- amorphous mixed oxide of indium, gallium and zinc in the atomic proportions 2:3:1, O atom (bonded to 1 In and 2 Ga; 3.79 Å from the defect) at interstitial H (charge -1; as H on metal; nearest metals Ga at 1.5 Å, Ga at 2.5 Å, Ga at 2.7 Å, In at 2.9 Å and In at 3.2 Å): r²SCAN (remark: not checked against measurements; a learned potential made the glass; usually not the lowest form at this charge; without the cell's charged background, about 0.2 eV higher per unit of positive charge; with the core hole its sign may differ) O 1s binding energy shift without final-state effects, relative to the O average in the defect-free film 0.37 eV, O 1s binding energy shift without final-state effects, relative to the same atom in the absence of the defect -0.03 eV
- amorphous indium zinc oxide with an atomic In:Zn ratio of 1:2, Zn atom (bonded to 3 O at 1.89 to 1.93 Å), quenched structure 7, no defects: r²SCAN (remark: such values missed their lab check; a learned potential made the glass) ⁶⁷Zn quadrupole coupling constant (C_Q) 51.6 MHz, electric field gradient asymmetry parameter 0.17
- uncovered (100) face of Si0.5Ge0.5, reconstructed into asymmetric dimers with primitive (2×2) periodicity, Si atom (bonded to 3 Cl and Si) of intact adsorbed Si2Cl6, areal coverage of 0.82 per square nanometer: HSE06 ΔSCF on r2SCAN+rVV10 geometries (remark: its lab check passed, but had no case like this; one random arrangement of the alloy; at best metastable, as a reacted form is lower) Si 2p3/2 BE (vs. E_vac of the adsorbate-free surface, one-point calibration to experiment) 106.97 eV, Si 2p3/2 BE shift from the substrate signal 2.74 eV
- one Pd solute atom at a substitutional site 4.0 Å under the FM Ni(111) surface: rev-vdW-DF2 perpendicular height of palladium measured from the outermost atoms of the clean surface -3.97 Å, Δr(Pd) relative to the lattice site 0.04 Å, shortest Pd–Ni distance 2.51 Å, atoms-in-molecules (AIM) charge of palladium -0.31 e, magnetic moment change of the slab -0.2 μ_B, maximum displacement of the host atoms 0.10 Å
- wurtzite GaN in P63mc, complex formed by a gallium-site vacancy and an indium-for-gallium substitution, charge state -1, S = 1, approximately Cs symmetry: DD-PBE0 on HSE06 geometries spin population summed over all Ga atoms -0.02 electrons, spin population summed over all In atoms 0.00 electrons, spin population summed over all N atoms 2.02 electrons
- gas-phase ion-pair formation e⁻ + SiMe2(OEt)2 → SiMe(OEt)2⁺ + CH3⁻ + e⁻: CCSD(T)//ωB97X-D3(BJ) (remark: not checked against measurements) thermodynamic threshold energy at 0 K 9.77 eV
- ferroelectric orthorhombic HfO2, complex formed by a hydrogen interstitial and an yttrium-for-hafnium substitution, charge +1, spin 1/2, about C1 symmetry, nucleus: Hf with 7 O at 2.09 to 2.25 Å, 2.1 Å from the atom with the most spin: HSE06 (remark: the electron may be partly the host's own; the isotropic part lacks core polarization) A_iso(¹⁷⁷Hf) -18.4 MHz, dipolar ¹⁷⁷Hf hyperfine coupling constant T (A∥ = a_iso + 2T) -0.63 MHz
- amorphous InGaZnO4 (a-InGaZnO4), Ga atom (bonded to 4 O; 2.88 Å from the defect) at an O vacancy with one H 2.7 Å away (charge -1; as H on metal; the missing O was bonded to 1 In and 2 Zn; the metals nearest to the vacant site are Zn at 1.2 Å, Zn at 1.8 Å, In at 2.3 Å, Ga at 2.9 Å and Ga at 2.9 Å): r²SCAN (remark: such values missed their lab check; a learned potential made the glass; metals trap two of the electrons, and in HSE06 such forms are almost never as stable as charge +1) ⁷¹Ga C_Q 18.1 MHz, electric field gradient asymmetry parameter 0.26
- Ni2Si in Pnma, freestanding 0.37 nm (010) film, 2-layer slab at 300 K, current in the [001] direction: r²SCAN (remark: not checked against measurements) ballistic electrical conductance per unit transverse length 5.09 G₀/nm, G_ballistic/A 1.07 ×10¹⁵ S/m², (G_bal/A)/(G_bal/A)_bulk 1.76, σ/σ_bulk (same constant τ) 1.42
- InAl3As4 in P-43m, Ti on Al's site, an ordered alloy: r²SCAN shortest Ti–As bond length, q = +1 2.49 Å, Ti off-site displacement, q = +1 0.01 Å, shortest Ti–As bond length, q = 0 2.54 Å, Ti off-site displacement, q = 0 0.01 Å, shortest Ti–As bond length, q = -1 2.57 Å, Ti off-site displacement, q = -1 0.00 Å
- initially bare β-Si3N4(10-10), then modified (2 N replaced by 3 O: 6.0 per nm²), recoil ejection of SiO from the surface, kick along the outward normal to the group SiO as a whole with ligands that it shared with its neighbours, which has 3 Si-O and 1 O-Si bonds to the surface and whose Si lies 2.42 Å below the highest atom, 1.32 nm² cell at 0 K, one trajectory after a recoil of 29.02 eV: r2SCAN molecular dynamics max. SiO restoring force 8.84 eV/Å, upward displacement of the SiO at maximum restoring force 1.28 Å, off-normal angle of the SiO trajectory as it gets clear of the surface 68 deg, in-plane translational energy of SiO on leaving the surface 2.04 eV, E_kin (rot. + vib.) of the outgoing SiO as it escapes the surface 0.45 eV, kinetic energy of the substrate when the SiO group clears the surface 5.75 eV
- cleavage of the Zr–O bond by aqueous OH⁻ in the ZrF3-OZr(OH)3 cluster model of ZrO2, 3 additional explicit water molecules, 1 M etchant, hydrolysis: ωB97M-V/SMD//B3LYP-D4 (remark: this method missed its lab check; includes the metal's uptake of water; the metal may hold too few waters; forms with a further bridge, which can be much lower, were left out) electronic barrier to Zr–O bond scission measured from the separated reactants -187.3 kJ/mol